Computed values

crystal; case; functional; remark; result
clean Si(111)-2×2 with adatoms; band of the scissor of SiH2 bonded to Cl and Si (one mode per cell) at the reacting site after the step SiH2Cl2(g) → SiH2Cl* + Cl* (at an adatom and the nearest rest atom (bare Si and bare Si)), 1.5 nm² cell; rev-vdW-DF2; "not checked against measurements; the product may have lower forms"; per-cell infrared absorption intensity for light polarized normal to the surface 14 km/mol
otherwise hydrogen-terminated Ge(110) surface; "band of the bend of GeH bonded to three Ge (the higher in wavenumber of 2 such; one mode per cell) at the reacting site after the step GeH3* → GeH* + H2(g) (at two bonded surface atoms (Ge-GeH3 and Ge-H)), 1.4 nm² cell"; GGA-PBEsol; "not checked against measurements; the product may have lower forms"; per-cell infrared absorption intensity for light polarized normal to the surface 0.1 km/mol
a-SiO2 (4.1 OH/nm²); "band of the Si-O stretch of OH bonded to Si (mixed with the motion of the slab's own bonds; Si-O stretch of O bonded to Hf and Si; one mode per cell) at the reacting site before the step O-H* + (O)2HfCl2* → (O)3HfCl* + HCl (earlier: HfCl4 binds at O-H and loses Cl as HCl, then the grafted group loses Cl as HCl to another O-H), 1.5 nm² cell"; r²SCAN+rVV10; "not checked against measurements; one small patch, and a learned potential made the glass"; per-cell infrared absorption intensity for light polarized normal to the surface 0.1 km/mol
β-Si3N4(0001) (NH2: 6.0 nm⁻², NH: 6.0 nm⁻²); "band of the rock of NH2 bonded to two Si (one mode per cell) at the reacting site before the step N-MoF5* + N2H4 → N-MoF4(NHNH2)* + HF (earlier: MoF6 binds at N-H and loses F as HF; one surface proton had also moved), 1.5 nm² cell"; GGA-PBEsol; "not checked against measurements; less sure, as it couples to atoms that were held; rough, from few k-points"; sum of the two in-plane components of the infrared intensity per cell 110 km/mol